Task: estimate the r²SCAN result for Sc2TaNbGe2 (space group P-4m2, No. 115).
Answer: minimum Ta–Ge interatomic distance 2.77 Å, minimum Ta–Nb interatomic distance 2.77 Å and minimum Sc–Ge interatomic distance 2.85 Å

Q: What does r²SCAN give for Sc2S (space group P63mc, No. 186)?
A: The minimum Sc–S interatomic distance is 2.55 Å.

Q: What does r²SCAN give for Gd4RuCd (space group F-43m)?
A: The minimum Gd–Ru interatomic distance is 2.76 Å, the shortest Cd–Cd distance is 3.07 Å and the minimum Gd–Cd interatomic distance is 3.32 Å.

Task: estimate the r2SCAN+rVV10 result for C22H17P (space group P21, No. 4).
Answer: minimum C–H interatomic distance 1.08 Å, shortest C–C distance 1.37 Å and minimum C–P interatomic distance 1.81 Å

Q: What does r2SCAN+rVV10 give for Ba4As2S (space group Fd-3m, No. 227)?
A: The minimum Ba–S interatomic distance is 3.13 Å and the minimum Ba–As interatomic distance is 3.25 Å.

Q: What does r²SCAN give for KInAs2O7 (space group P-1, No. 2)?
A: The minimum As–O interatomic distance is 1.66 Å, the minimum In–O interatomic distance is 2.11 Å and the minimum K–O interatomic distance is 2.69 Å.

Q: What does r²SCAN give for Ba2SrBi6Ta6O27 (space group Immm, No. 71)?
A: The minimum Ta–O interatomic distance is 1.86 Å, the minimum Bi–O interatomic distance is 2.25 Å, the minimum Sr–O interatomic distance is 2.67 Å and the minimum Ba–O interatomic distance is 2.76 Å.

Task: estimate the r²SCAN result for Rh4InAs3 (space group Imm2, No. 44).
Answer: minimum Rh–As interatomic distance 2.37 Å and minimum Rh–In interatomic distance 2.76 Å

Q: What does r2SCAN+rVV10 give for K4V2S7 (space group C2/m, No. 12)?
A: The minimum V–S interatomic distance is 2.10 Å and the minimum K–S interatomic distance is 2.99 Å.

Task: estimate the r²SCAN result for Cs2NdHoO4 (space group P-3m1, No. 164).
Answer: minimum Ho–O interatomic distance 2.34 Å, minimum Nd–O interatomic distance 2.41 Å and minimum Cs–O interatomic distance 3.08 Å

Task: estimate the r²SCAN result for AcAlMoO6 (space group P312, No. 149).
Answer: minimum Al–O interatomic distance 1.90 Å, minimum Mo–O interatomic distance 1.91 Å and minimum Ac–O interatomic distance 2.54 Å

Task: estimate the r2SCAN+rVV10 result for K2YNpSe4 (space group P2/m, No. 10).
Answer: minimum Y–Se interatomic distance 2.89 Å, minimum Np–Se interatomic distance 2.94 Å and minimum K–Se interatomic distance 3.26 Å

Q: What does r²SCAN give for ScCuZn2 (space group F-43m, No. 216)?
A: The minimum Cu–Zn interatomic distance is 2.69 Å, the minimum Sc–Cu interatomic distance is 2.69 Å and the minimum Sc–Zn interatomic distance is 2.69 Å.

Q: What does r²SCAN give for Mg8AuSn2 (space group Immm, No. 71)?
A: The minimum Mg–Au interatomic distance is 2.65 Å, the minimum Mg–Sn interatomic distance is 3.01 Å and the shortest Mg–Mg distance is 3.07 Å.

Q: What does r²SCAN give for CuAu6In (space group Amm2, No. 38)?
A: The minimum Cu–Au interatomic distance is 2.77 Å and the minimum Au–In interatomic distance is 2.82 Å.

Task: estimate the r²SCAN result for Ac2O2(O2) (space group C2/m, No. 12).
Answer: shortest O–O distance 1.49 Å and minimum Ac–O interatomic distance 2.50 Å